Computed values

Task: estimate the r²SCAN-D4//ωB97X-D3(BJ) result for gaseous BCl2(NEtMe) (name: dichloro(ethylmethylamino)borane) (remark: not checked against measurements; the ion is at best metastable; a dipole-bound anion wouldn't show in this basis).
Answer: adiabatic EA -0.49 eV

Q: What does ωB97M-V//ωB97X-D3(BJ) give for gaseous TiCl2I (name: dichloroiodotitanium) (remark: not checked against measurements)?
A: The adiabatic EA is 2.43 eV.

Q: What does B2GP-PLYP-D3(BJ)//ωB97X-D3(BJ) give for gaseous F3NO (name: trifluoramine oxide) (remark: not checked against measurements; spin-contaminated)?
A: The adiabatic EA is 2.78 eV and the anion vertical detachment energy is 5.89 eV.

Task: estimate the ωB97M-V//ωB97X-D3(BJ) result for gaseous FeI2(CO) (name: carbonyldiiodoiron) (remark: not checked against measurements).
Answer: adiabatic EA 2.74 eV

Task: estimate the B2GP-PLYP-D3(BJ)//ωB97X-D3(BJ) result for gaseous AlMe(AsH3) (name: (arsine)(methyl)aluminium) (remark: not checked against measurements; more diffuse functions might bind the anion more; the ion is at best metastable).
Answer: adiabatic EA 0.04 eV and anion vertical detachment energy 0.26 eV

Task: estimate the PBE0-D3(BJ)//ωB97X-D3(BJ) result for gaseous CHF2CF2 (name: 1,1,2,2-tetrafluoroethyl radical) (remark: this method's mean absolute error is over its lab check's limit).
Answer: adiabatic EA 1.36 eV

Q: What does ωB97M-V//ωB97X-D3(BJ) give for gaseous AlMe(OH2) (name: aqua(methyl)aluminium) (remark: not checked against measurements; more diffuse functions might bind the anion more; the ion is at best metastable; a dipole-bound anion wouldn't show in this basis)?
A: The adiabatic electron affinity EA_ad (anion fragments into a weakly bound complex) is -0.13 eV.

Task: estimate the CCSD(T)//ωB97X-D3(BJ) result for gaseous Ru(MeCp) (name: (methylcyclopentadienyl)ruthenium) (remark: not checked against measurements; a ground state's spin is unsure).
Answer: adiabatic EA 0.63 eV and anion vertical detachment energy 0.61 eV

Q: What does PBE0-D3(BJ)//ωB97X-D3(BJ) give for gaseous TeMe(vinyl) (name: methyl(vinyl)tellurium) (remark: not checked against measurements; the ion is at best metastable)?
A: The adiabatic electron affinity EA_ad (anion fragments into a weakly bound complex) is -0.19 eV and the anion vertical detachment energy (anion consists of loosely bound fragments) is 1.99 eV.

Task: estimate the ωB97M-V//ωB97X-D3(BJ) result for gaseous SeCl2 (name: selenium dichloride).
Answer: adiabatic EA 2.40 eV

Task: estimate the CCSD(T)//ωB97X-D3(BJ) result for gaseous SiCl3I (name: trichloroiodosilane) (remark: not checked against measurements).
Answer: adiabatic EA 1.11 eV and anion vertical detachment energy 2.65 eV

Task: estimate the B2GP-PLYP-D3(BJ)//ωB97X-D3(BJ) result for gaseous ZnMe(CH2Ph) (name: (benzyl)(methyl)zinc) (remark: not checked against measurements; the ion is at best metastable).
Answer: adiabatic EA -0.21 eV and anion vertical detachment energy 0.46 eV